Crystal, System, Functional, Remark, E_des(etch product) [eV]
fluorinated (-111) surface of monoclinic HfO2 with 18.3 F atoms per nm², "reaction Hf(hfac)* + 3 F* → Hf vacancy + HfF3(hfac)(g) at a top Hf atom (originally bonded to 6 F; already out on the surface, 6.3 Å from its lattice site), in a rebuilt form of the surface, 1.31 nm² cell", ωB97M-V//r2SCAN+rVV10, "not checked against measurements; the surface has many rebuilt forms, and lower ones may exist; the surface is metastable, as it has a lower form", 2.95
unmodified α-Al2O3(0001) surface, "reaction AlCl3(N2H4)* + 3 H* (on O) → Al vacancy holding 3 H + AlCl3(N2H4)(g) at a top Al atom (originally bonded to 3 O), 1.37 nm² cell", ωB97M-V//r2SCAN+rVV10, not checked against measurements; a state may be metastable, 2.87
"fluorinated bixbyite In2O3(111), with 3.4 F per nm²", "reaction In(NH2)2* + F* → In vacancy + InF(NH2)2(g) at a top In atom (originally bonded to 3 O and 3 F), 1.78 nm² cell", ωB97M-V//r2SCAN+rVV10, not checked against measurements, 6.13
(10-14)-oriented MnCl2 surface, "reaction MnI* + Cl* → Mn vacancy + MnClI(g) at a top Mn atom (originally bonded to 5 Cl), 1.58 nm² cell", ωB97M-V//r2SCAN+rVV10, not checked against measurements, 3.05
(110)-oriented CuCl surface, "reaction Cu(CH3)* → Cu vacancy + Cu(CH3)(g) at a top Cu atom (originally bonded to 3 Cl), 1.60 nm² cell", RPBE//r2SCAN+rVV10, "not checked against measurements; the whole slab distorted, so it may not be the real surface", 1.09
six-coordinated surface site of ScF3(100), "reaction Sc(TMEDA)* + 3 F* → Sc vacancy + ScF3(TMEDA)(g) (TMEDA = tetramethylethylenediamine) at a top Sc atom (originally bonded to 6 F), 1.62 nm² cell", r2SCAN+rVV10, not checked against measurements; includes a rearrangement of the surface; the vacancy's form may be peculiar to r2SCAN+rVV10, 4.80
chlorinated (-111) facet of m-HfO2 carrying 9.2 Cl per square nanometre, "reaction Hf(CF3COO)* + 3 Cl* → Hf vacancy + HfCl3(CF3COO)(g) at a top Hf atom (originally bonded to 4 O and 3 Cl), 1.31 nm² cell", ωB97M-V//r2SCAN+rVV10, not checked against measurements; includes the strain of a crowded layer; may include a rearrangement of the surface, 2.67
β-ZrF4(100) carrying one extra ZrF4 formula unit, "reaction Zr(NH2)2* + 2 F* → ZrF2(NH2)2(g) at the added Zr atom (originally bonded to 6 F), 1.54 nm² cell", rev-vdW-DF2//r2SCAN+rVV10, not checked against measurements; a state may be metastable, 2.38
HfF4(-111), "reaction Hf(Me2amd)3* + F* → Hf vacancy + HfF(Me2amd)3(g) (Me2amd = N,N'-dimethylacetamidinate) at a top Hf atom (originally bonded to 6 F), 1.78 nm² cell", rev-vdW-DF2//r2SCAN+rVV10, not checked against measurements; a state may be metastable, 2.80
five-coordinate site of α-AlF3(01-12), "reaction Al(CF3COO)* + 2 F* → Al vacancy + AlF2(CF3COO)(g) at a top Al atom (originally bonded to 5 F), 1.92 nm² cell", ωB97M-V//r2SCAN+rVV10, not checked against measurements, 6.33
six-coordinated surface site of GaF3(01-12), "reaction Ga(HCOO)* + 2 F* → Ga vacancy + GaF2(HCOO)(g) at a top Ga atom (originally bonded to 6 F), 2.01 nm² cell", rev-vdW-DF2//r2SCAN+rVV10, not checked against measurements; a state may be metastable, 4.20
CoCl2(10-14) plus one CoCl2 unit, "reaction Co(CH3CN)* + 2 Cl* → CoCl2(CH3CN)(g) at the added Co atom (originally bonded to 4 Cl), 1.49 nm² cell", ωB97M-V//r2SCAN+rVV10, not checked against measurements, 2.10